First-principles data

α-cristobalite SiO2(101) with 4.9 single silanols per nm², one impact of a neutral 25 eV Ar atom, incident along the normal, aimed at a point 0.1 Å from the highest Si atom, on a line that passes 0.87 Å from O at the top and 1.68 Å from H 0.1 Å above the top, slab at 0 K, depths below the host's highest atom, negative above it by r2SCAN molecular dynamics (remark: the total energy wasn't well conserved; one trajectory, not a mean) → instantaneous projectile kinetic energy (t = 60.8 fs) 1.65 eV, instantaneous projectile kinetic energy (t = 100.4 fs) 2.23 eV, instantaneous projectile kinetic energy (t = 139.4 fs) 2.21 eV, instantaneous projectile kinetic energy (t = 178.4 fs) 2.23 eV, instantaneous projectile kinetic energy (t = 217 fs) 2.26 eV
diamond cubic Si, complex of substitutional Bi and Cl in an interstitial position, net spin 0 μB at charge +2 and 1 μB at charge +1 by HSE (remark: one charge is never the lowest (negative U); the pair isn't bound at some charges; such energies were too low in their lab check) → E_abs for electron photoemission to the conduction band from q = +1 (vertical) 0.73 eV, vertical PL energy, valence band hole captured by the defect at q = +1 0.41 eV
4H-SiC slab with SiO2-covered polar surfaces, C atom (bonded to 3 Si at 1.86 to 1.95 Å and 1 P at 1.89 Å; bonded to the added P; 1.4 Å into the 4H-SiC from the interface at the Si face (0001) of 4H-SiC) at a Si dangling bond (backed by three C) with P in place of the Si (charge 0; 0.6 Å into the 4H-SiC from the interface at the Si face (0001) of 4H-SiC) in a stack by HSE06 ΔSCF (remark: atoms' shifts narrowly missed their lab check; one small model of the interface) → C 1s CLS vs. the same atom with the defect absent 0.42 eV
amorphous-phase Ta3N5, reaction Ta-N + CH3OH → Ta-OCH3 + H-N of one molecule with one Ta-N bond, at one 1.98 Å bond picked for a low transition state, with the attacked Ta bonded to 5 N, and the leaving N to 3 Ta at angles of 95° and 159° to the bond by r2SCAN+rVV10 (remark: not checked against measurements; a learned potential made the glass; other bonds change too; the search is unsure in glasses with a metal) → pre-reactive complex energy relative to the separated reactants (free molecule and empty glass) 0.54 eV
bare W(110), band of the C-H stretch of CH bonded to two C and W (the 2nd highest in wavenumber of 3 such; one mode per cell) at the reacting site after the step aniline → NHPh* + H* (aniline dissociates at a bond to H), 1.1 nm² cell by GGA-PBEsol (remark: such values missed their lab check in r2SCAN+rVV10; the product may have lower forms) → harmonic frequency 3044 cm-1
amorphous ternary oxide containing indium and zinc in a mole ratio of 1 to 1, O atom (bonded to 3 In and 1 Zn; 2.62 Å from the defect) at interstitial H (charge -1; as H on metal; nearest metals Zn at 1.6 Å, In at 1.9 Å, Zn at 2.2 Å, In at 3.2 Å and In at 3.2 Å) by r²SCAN (remark: such values missed their lab check; a learned potential made the glass; usually not the lowest form at this charge) → ¹⁷O quadrupolar coupling constant C_Q 2.59 MHz, EFG asymmetry parameter η 0.35
SiCl2* dissociation into SiCl* and Cl* on Si-terminated Mo3Si(110) with 11.8 preadsorbed O atoms per nm², 1.35 nm² cell by harmonic transition-state theory on optB88-vdW//rev-vdW-DF2 (remark: the same calculation in rev-vdW-DF2 missed its lab check on clean surfaces' barriers; the surface itself rearranges; the layer rearranges into a higher form than its reference, and a lower one may exist; the layer has a lower arrangement that the search missed; the saddle has no imaginary mode on a rigid slab) → log10(k1/s⁻¹), forward step, T = 200 °C 7.3, log10(k1/s⁻¹), forward step, T = 300 °C 8.2, log10(k1/s⁻¹), forward step, T = 400 °C 8.8
bare NiAl(110), Ta atom (in a molecule with no bond to the surface; bonded to 5 N) of intact adsorbed Ta(NMe2)5, coverage 1.08 per nm² by PBEsol ΔSCF on r2SCAN+rVV10 geometries (remark: its lab check passed, but had no case like this; its calibration, in a metal, may not carry over; a charge-transfer final state, so the main line may lie higher; less sure for a transition metal in a compound) → Ta 4f7/2 core-level binding energy (CLBE, Fermi-level reference, aligned to one measured peak) 23.81 eV
gas-phase dissociation CoCp(C2Me2)⁻ → Co(C2Me2)⁻ + Cp, C2Me2: 2-butyne by ωB97M-V//ωB97X-D3(BJ) (remark: not checked against measurements; a ground state's spin is unsure) → reaction energy for dissociation at 0 K 4.26 eV
rock salt Zn0.67Mg0.33O with Se on 8.33% of the anion sites, stress-free, one quasi-random Zn32Mg16O44Se4 cell by HSE06 on r2SCAN+rVV10 geometries (remark: not checked against measurements) → valence-band maximum relative to that of the wurtzite phase, aligned at the anions 0.59 eV, conduction-band offset relative to the wurtzite phase, aligned at the anions 0.35 eV
wet-etch step in which aqueous F⁻ breaks the Sc-N bond of the ScN cluster model ScCl2(H2O)-NHSc(OH)2(H2O), 3 further explicit waters, etchant at 1 mol/L, a path on which the metal first binds the new group by ωB97M-V/SMD//B3LYP-D4 (remark: this method missed its lab check; includes the metal's uptake of water; the metal may hold too few waters; forms with a further bridge, which can be much lower, were left out) → electronic energy of the pre-reaction complex with respect to the separated reactants -184.0 kJ mol⁻¹, relative electronic energy of TS1 (Sc–F bond forming, separated reactants = 0) -151.0 kJ mol⁻¹, ΔEel of the intermediate vs. separated reactants (scissile bond intact, new non-aqua ligand on the metal) -200.3 kJ mol⁻¹, electronic energy of the second transition state (Sc–N bond breaking with hydrogen transfer) with respect to the isolated reactants -141.2 kJ mol⁻¹, electronic energy of the product complex relative to the isolated reactants -255.2 kJ mol⁻¹
Ti2N in No. 136, Br in an interstitial position, most stable site, Br taken from HBr with release of H2 by r2SCAN+rVV10 on rescaled r2SCAN geometries (remark: not checked against measurements) → solution energy without ZPE correction 4.18 eV, solution energy including r2SCAN zero-point energy 4.20 eV